formula; space group; system; method; remark; result
reaction CuCl* + Al* → AlCl* + Cu* on Cu(111); -; -; rev-vdW-DF2; "the saddle is only one stage's, and another may be higher; DFT didn't follow the whole path"; "transition-state Cu–Cl bond length for the bond being broken 2.10 Å; length of the forming Cl-Al bond in the transition state 4.05 Å; TS imaginary mode frequency with a frozen slab (absolute value) 25 1/cm; net Bader charge on the adsorbate in the activated complex 0.51 e"
interstitial H near the interface of SiO2 on the polar faces of 4H-SiC; -; 2.4 Å into the 4H-SiC from interface 2, the C face, (000-1), of 4H-SiC against SiO2, bonded to 1 C + 1 Si at charge +1, bonded to 1 C at charge -1; HSE06; "one site in one model; shallow levels aren't counted"; "thermodynamically stable charge state with E_F at the 4H-SiC valence band maximum 1 e; q(E_F = E_C), 4H-SiC -1 e"
zinc-blende Ge0.5Si0.5; #216; In replacing Si; DD-RSH-CAM; -; "shortest In–Ge bond length, q = 0 2.53 Å; off-centre displacement of the In atom at charge 0 0.02 Å"
random zinc-blende In0.75Ga0.25P alloy; -; -; r²SCAN; -; "lattice parameter a 5.791 Å; average Ga-P bond length 2.394 Å; average In-P bond length 2.548 Å"
NH2/NH-terminated a-Si3N4 (4.3 NH2 nm⁻², 4.3 NH nm⁻²); -; "etch step (*N)2SiF2 + HF(g) → (*N)SiF3 + *NH (HF breaking the Si-N back bond; once the site has reacted with 1 HF), central Si with r(Si–F) = 1.59, 1.61 Å and r(Si–N) = 1.73, 1.75 Å before reaction, scissile bond 1.73 Å, A_cell = 1.16 nm²"; HSE06-D3(BJ)//r2SCAN+rVV10; "r2SCAN+rVV10 missed its lab check on barriers; its edge-sharing tetrahedra may be unusually reactive; one patch of a glass that a learned potential made; one site of one small amorphous model; the surface is metastable, as it has a lower form"; "activation energy from the adsorbed state 1.31 eV; transition-state energy relative to the separated reactants 0.91 eV; E_a (reverse) 0.98 eV"
hydroxylated (-111) surface of monoclinic ZrO2 with 4.5 bridging OH groups per nm²; -; "C atom (in C11H24HfN3; bonded to 3 H and N; one of 6 alike) of reacted HfCp(NMe2)3 (turned into C11H24HfN3 (with H from the slab, on O)), surface coverage 0.75 nm⁻²"; PBEsol ΔSCF on r2SCAN+rVV10 geometries; "not checked against measurements; other products may be lower"; ΔE_B(C 1s) relative to C bound to one N and 3 H in gaseous (C5H5)Hf[N(CH3)2]3 -0.59 eV
R-type 2L-MoS2 in a sliding-induced stacking transition from AbA BcB to AbA CaC; -; under -2% biaxial strain, stacking listed bottom to top, anions in uppercase; optB86b-vdW; "the same calculation in r2SCAN+rVV10 missed its lab check; sensitive to the choice of valence shells"; Frenkel–Kontorova width of a shear-type domain wall 4.28 nm
SiO2(101) surface (α-cristobalite) bearing 4.9 OH/nm² as single silanols; -; "reaction O-W(NtBu)2(NMe2)* + H2O → O-W(NtBu)2(OH)* + HNMe2 (co-reactant's ligand exchange; following O-H* + W(NtBu)2(NMe2)2 → O-W(NtBu)2(NMe2)* + HNMe2; the grafted W is bonded to one O of the surface), slab model with a 1.63 nm² lateral cell"; r2SCAN+rVV10; -; ν_i(TS), lower bound 727 1/cm
pristine Rh(111); -; "C atom (in C6H5CoO; bonded to O and Co, and to 3 Rh of the surface) of the adsorbed product of the step CoCp(CO)2 → Co(C5H5)(CO)* + CO*, surface coverage 1.01 nm⁻²"; PBEsol ΔSCF on r2SCAN+rVV10 geometries; "not checked against measurements; the product may have lower forms"; C 1s CLS (ref. C bonded to O and Co in gaseous Co(C5H5)(CO)2, work function of the adsorbate-free surface added) -2.08 eV
gas-phase reaction LiMe → Li + Me; -; -; a collision-limit estimate on PBE0-D3(BJ); not checked against measurements; "log10(k∞,max/s⁻¹) at 200 °C -4.4; log10(k∞,max/s⁻¹) at 300 °C -0.9; log10(k∞,max/s⁻¹) at 400 °C 1.6"
dissociation of an isolated SnCl(OH) molecule into Sn(OH) and Cl⁻ upon capture of a free electron; -; -; B2GP-PLYP-D3(BJ)//ωB97X-D3(BJ); not checked against measurements; 0 K thermochemical threshold energy 0.62 eV
outward H diffusion at CoSi2(111) (Si-terminated); -; weakest-bound of 5 H adatoms per supercell (10.1 atoms/nm²), from its preferred site 2.58 to 5.16 Å below the surface to its preferred subsurface site in the top 2.58 Å, others still adsorbed; rev-vdW-DF2; "not checked against measurements; the thin clean slab is slightly more stable with its upper planes slid"; "energy barrier for the entire pathway, neglecting zero-point vibrational energy 0.28 eV; ZPE-corrected barrier minus uncorrected barrier -0.02 eV; prefactor of the rate constant at 300 °C 7.7e+12 s⁻¹"
0.463 at.% In-substituted Ge (Fd-3m, impurity density 2.0×10²⁰ cm⁻³); -; non-SOC calculation, ordered array of neutral impurities, host at its undoped r2SCAN lattice constants, conduction band edge defined at L; TASK on r2SCAN geometries; not checked against measurements; "conduction valley offset ΔE_Γ from the band edge (undoped host) -0.077 eV; change in Γ-valley energy upon doping, measured from the conduction band edge 0.006 eV; energy of the Δ valley (0.81 of the way from Γ to X) above the conduction band minimum in the undoped host 0.439 eV; shift in CB valley position relative to E_C after doping, at 0.81 of the distance from the zone center to X -0.008 eV"
initially bare α-MoO3(010) with 7.0 × 10¹⁴ O atoms/cm² each replaced by 2 F; -; reaction O(surface) + 2 HF(g) → 2 F(surface) + H2O(g), periodic surface cell, 1.29 nm² in area; RPBE//r2SCAN+rVV10; "not checked against measurements; a rebuilt layer, which a real surface needn't reach; the slab may be too thin"; "mean reaction energy between zero coverage and this coverage -0.63 eV; average ΔE of reaction over the coverage range from 5.4 per nm² to the present coverage -1.38 eV"
dissociative (e,2e) ionization of gas-phase In(O2CH) to In⁺ and neutral O2CH; -; -; B2GP-PLYP-D3(BJ)//ωB97X-D3(BJ); not checked against measurements; 0 K thermochemical threshold energy 10.39 eV
gas-phase protolysis Al(CH3CH(CH3)O)(CH3)2 + HI → Al(CH3)2I + CH3CH(CH3)OH; -; -; ωB97X-D3(BJ); -; "r(Al–I) for the bond formed in the first product 2.47 Å; Al–I Mayer bond order in the first product (new bond) 1.13; Hirshfeld atomic charge of aluminum in product 1 0.53 e; length of the new hydrogen–oxygen bond in the second reaction product 0.96 Å; Mayer bond index for the H-O bond formed in the second product 0.98"
rutile SnO2; -; O-site vacancy, charge +1, spin 1/2, about C2v symmetry, nucleus: Sn with 6 O at 2.05 to 2.09 Å, 3.7 Å from the atom with the most spin, mean of 4 alike; DD-PBE0 on HSE06 geometries; -; local spin population from Voronoi analysis 0.004 electrons
(001)-oriented TiO2/GeO2 superlattice in the rutile structure; -; 3 then 1 cation planes per repeat, zero-stress cell, Amm2 (No. 38), axes as in ideal rutile, a ≤ b; r2SCAN+rVV10; "this method missed its lab check; the cell is polar, so this may be a frozen ferroelectric's response; undoped rutile TiO2 comes out much too soft"; "soft phonon frequency for polarization along a 129 1/cm; soft-mode frequency along the b axis 129 1/cm; soft TO mode frequency for E ∥ c 120 1/cm; relative weight of the soft mode in the phonon part of the permittivity (E ∥ a) 0.37; soft-mode share of the b-axis lattice permittivity 0.37; relative contribution of the soft mode to the lattice dielectric constant along c 0.60"
amorphous In2O3; -; "In atom (bonded to 5 O and 1 H; to 6 O without the defect; 2.06 Å from the defect) at an O vacancy holding one H (charge +1; as H on metal; the missing O was bonded to 4 In; nearest metals In at 1.9 Å, In at 2.2 Å, In at 2.3 Å, In at 2.5 Å and In at 3.7 Å)"; r²SCAN; "not checked against measurements; a learned potential made the glass; without the cell's charged background, about 0.2 eV higher per unit of positive charge; with the core hole its sign may differ"; "initial-state In 1s core-level binding energy shift relative to the In average in the defect-free film 0.07 eV; initial-state contribution to the In 1s binding energy shift, referenced to the same atom with no defect present 0.43 eV"
oxygen vacancy occupied by one hydrogen atom in amorphous InGaZnO4 (quench rate 3 K/ps); -; mean over 3 sites with 1 In + 1 Ga + 1 Zn around the site, Fermi level at the conduction band minimum, against ½O2 and ½H2; HSE06; "a learned potential made the glass; not checked against measurements; some of its traps are shallow in r2SCAN, and may ionise in a larger cell"; energy required to form the defect in charge state -1 4.51 eV
amorphous In-Zn-O with In:Zn = 1:1; -; "hydroxyl's H at interstitial H (charge -1; with two electrons trapped on metals)"; r²SCAN; "such values missed their lab check, which had only other elements; a learned potential made the glass; most sites may ionize in a larger cell; some sites aren't minima in HSE06; most sites include a lasting rearrangement of the glass; most sites are probably less stable than at charge +1"; "²H C_Q magnitude (mean of 16 sites) 0.227 MHz; ²H quadrupole coupling e²qQ/h (C_Q), smallest magnitude among 16 sites 0.132 MHz; largest ²H NMR quadrupolar coupling magnitude C_Q in a set of 16 sites 0.292 MHz; 1σ dispersion in the magnitude of C_Q (e²qQ/h) for ²H over 16 sites 0.058 MHz; ²H nuclear quadrupole coupling constant C_Q for H on O coordinated to 2 In and 1 Zn (mean absolute value, 6 sites) 0.219 MHz; size of the quadrupole coupling C_Q of ²H (mean over the 5 sites where its O is bonded to 3 In) 0.254 MHz"
breaking of the silicon-silicon bond in Si(SiH3)(OH)2-SiH3 (a molecular model of silicon) by H3PO4 under aqueous conditions; -; 3 additional explicit water molecules, 1 M etchant, associative pathway, not the lowest path found; ωB97M-V/C-PCM//B3LYP-D4; this method missed its lab check; Gibbs free energy barrier at 25 °C (largest rise from the reactants or any preceding minimum) 95.0 kJ/mol
monoclinic As2Se3; -; In replacing As, 4e site, 3-fold Se coordination, ⟨d⟩ = 2.42 Å; HSE06; "a further charge may be stable; a charge may not be stable; a lower state may be missing"; lowest thermodynamically stable charge state -2 e
cleavage of the Hf–O bond by aqueous HF2⁻ in the Hf(OH)3-OHf(OH)3 cluster model of HfO2; -; microsolvated by 3 extra waters, 1 mol/L etchant, metal binds the entering ligand first; PBE0-D3(BJ)/SMD//B3LYP-D4; "this method missed its lab check; the metal has fewer neighbors than in many solids, so may react far more easily than its film; the metal may hold too few waters; ωB97M-V's barriers on metals are below measured ones; forms with a further bridge, which can be much lower, were left out"; "Gibbs free energy barrier at 25 °C (largest rise from the reactants or any preceding minimum) 43.3 kJ/mol; log10 of the reaction rate per bond in 1/s from the Eyring equation at 25 °C with 1 M etchant 5.2"
hydrogen–bromine neutral-atom pair in isolation; -; lowest-energy state found, with respect to the isolated atoms; scalar-relativistic MP2; not checked against measurements; "V(r = 0.25 Å) 447.4 eV; V(r = 0.3 Å) 294.9 eV; V(r = 0.35 Å) 205.3 eV; V(r = 0.4 Å) 148.8 eV; V(r = 0.45 Å) 110.7 eV; V(r = 0.5 Å) 83.43 eV"
(0001)-oriented wurtzite Al0.67Sc0.33N between shorted (111)-oriented platinum electrodes; -; 8 cation planes thick, ordered alloy with zigzag chains of the rarer cation, fcc Pt strained to fit the film, abrupt single-domain model, with Al in place of all the outermost cations at its top interface, polarized away from the top interface; spin-polarized r2SCAN+rVV10 on geometries relaxed without spin; the same calculation in HSE06 missed its lab check; "conduction-band offset from the electrode Fermi level (P away from the interface) 1.96 eV; Φ_n (P pointing toward the interface) 2.18 eV; hole barrier Φ_h at the interface with negative bound polarization charge 1.35 eV; p-type Schottky barrier with polarisation pointing towards the interface 1.14 eV"
gaseous SeH(iPr)⁺; -; doublet, cation of: hydrido(isopropyl)selenium; ωB97X-D3(BJ); -; "net Hirshfeld charge on the Se atom 0.57 e; Hirshfeld charge of the monatomic H ligand on the Se center 0.12 e; Hirshfeld charge on the isopropyl group 0.31 e; Se Hirshfeld spin population 0.89; Hirshfeld spin population ρ_spin of the single-atom H substituent on the central Se 0.02; Hirshfeld spin population on the isopropyl ligand 0.10"
AlN; -; Be replacing Al; DD-RSH-CAM; this method missed its lab check on levels; full width at half maximum of the emission band at 300 K for electron capture at charge 0 0.73 eV
gaseous WOBr4; -; 10 Pa in N2 carrier gas at 100 Pa; unimolecular rate theory on PBE0-D3(BJ); the same calculation in ωB97M-V missed its lab check on main-group rates; "log10(k_max / s⁻¹) for total one-step unimolecular decomposition at 100 °C, with k_max an upper bound -11.6; log10(k_max / s⁻¹) for total one-step unimolecular decomposition at 200 °C, with k_max an upper bound -6.0; log10(k_max / s⁻¹) for total one-step unimolecular decomposition at 300 °C, with k_max an upper bound -2.6; log10(k_max / s⁻¹) for total one-step unimolecular decomposition at 400 °C, with k_max an upper bound -0.4; lower-limit temperature for total one-step unimolecular decomposition at 0.01 s⁻¹ 325 °C"
cubic diamond (C); -; Cl on a lattice site, charge -1, spin 1, about C2v symmetry, nucleus: C with 4 C at 1.53 to 1.55 Å, 2.33 Å from the atom with the most spin, mean of 2 alike; HSE06; -; "isotropic ¹³C hyperfine coupling constant 9.39 MHz; b(¹³C) (where A∥ = a + 2b) 0.82 MHz; local spin population from Voronoi analysis 0.017 electrons; s-orbital spin population in the atom's PAW sphere 0.003 electrons; integrated p spin density inside the atomic PAW sphere 0.006 electrons"
clean (001)-oriented monoclinic HfO2 surface; -; "surface Hf atom (bonded to 6 O; 0.8 Å below the adsorbate-free surface's top heavy atom) beside intact adsorbed pyridine, surface coverage 0.95 nm⁻²"; r2SCAN ΔSCF on r2SCAN+rVV10 geometries; "its lab check passed, but had no case like this; the surface is metastable, as it has a lower form; its calibration, in a metal, may not carry over; a bond of the surface opens; less sure for a transition metal in a compound"; Hf 4f7/2 core-electron binding energy (CEBE) from the adsorbate-free substrate's vacuum level on a scale anchored to one measured line 21.91 eV
chd adsorbed on Ru(0001) precovered with 1.9 C6H6 per nm²; -; 1.59 nm² cell, chd: 1,3-cyclohexadiene; RPBE//rev-vdW-DF2; "the same calculation in rev-vdW-DF2 missed its lab check on clean surfaces; the clean surface's cell may differ in width"; adsorption energy penalty vs. the clean surface (positive = weaker binding) 1.23 eV